* diplatinum silicide (Pt2Si) (I4/mmm), isolated 1.43 nm thick (112) slab, 7-atomic-layer film with current flowing along [11-1] at 300 K: RPBE on rescaled r2SCAN geometries (remark: not checked against measurements) width-normalized ballistic conductance at ΔEF = -0.2 eV 10.5 G₀/nm, width-normalized ballistic conductance at ΔEF = -0.1 eV 10.1 G₀/nm, width-normalized ballistic conductance at ΔEF = +0.1 eV 12.3 G₀/nm, width-normalized ballistic conductance at ΔEF = +0.2 eV 13.1 G₀/nm
* gaseous SnMeCl2, name: dichloro(methyl)tin: binary-encounter-Bethe (BEB) theory on G0W0 levels//ωB97X-D3(BJ) (remark: not checked against measurements) σ_ion (total, electron impact, 70 eV) 14.3 Å², σ_ion (total, electron impact, 100 eV) 13.4 Å², σ_ion (total, electron impact, 200 eV) 10.1 Å², σ_ion (total, electron impact, 500 eV) 5.69 Å², σ_ion (total, electron impact, 1000 eV) 3.39 Å²